First-principles data

| Formula | Space group | Case | Functional | Remark | Result |
|---|---|---|---|---|---|
| fluorite plutonium(IV) oxide | - | P at the O position, 12.5% P doping | PBEsol+SOC | doubtful | density of states within about 0.4 eV of the Fermi level 1.155 states/eV per atom |
| cubic V12AlSn3 | Fm-3 | - | OFR2 | - | density of states within about 0.4 eV of the Fermi level 1.259 states/eV per atom |
| monoclinic Na2MnTiS4 | P2/m | - | v2-sregTM | - | density of states within about 0.4 eV of the Fermi level 0.315 states/eV per atom; largest spin moment on one atom 4.120 μB |
| Pd5HgSe | P4/mmm | neutral Pd interstitial, 28-atom cell | optB88-vdW | - | density of states within about 0.4 eV of the Fermi level 0.505 states/eV per atom |
| rhombohedral MnGa | R-3m | - | DFT-HSE06 | - | density of states within about 0.4 eV of the Fermi level 0.402 states/eV per atom; spin polarisation near the Fermi level -54.64 %; largest spin moment on one atom 3.765 μB |
| face-centered cubic gold | - | - | v2-sregTM | - | density of states within about 0.4 eV of the Fermi level 0.285 states/eV per atom |
| MgAu5Ag2 | C2/m | neutral Ag-on-Mg antisite, 32-atom cell | DFT-HSE06 | - | density of states within about 0.4 eV of the Fermi level 0.244 states/eV per atom |
| orthorhombic TiPt2Ga | Pmmn | Zn at the Ga position, 1 of 8 replaced | DFT-PBEsol | - | density of states within about 0.4 eV of the Fermi level 0.565 states/eV per atom |
| TiVInC | P-3m1 | neutral C vacancy (next to 6 V), 32-atom cell | r2SCAN+D3(BJ) | - | density of states within about 0.4 eV of the Fermi level 0.475 states/eV per atom |
| La2Ir4CuSi3 | P-4m2 | - | MS-B86bl | - | density of states within about 0.4 eV of the Fermi level 0.500 states/eV per atom |
| cubic MgRuCoGe | F-43m | neutral Mg vacancy, 32-site supercell | HISS | - | density of states within about 0.4 eV of the Fermi level 0.315 states/eV per atom |
| rhombohedral chromium aluminium carbide | R3m | vanadium at the Cr position (site 2 of 2), 1 of 14 replaced | OFR2 | - | density of states within about 0.4 eV of the Fermi level 0.838 states/eV per atom |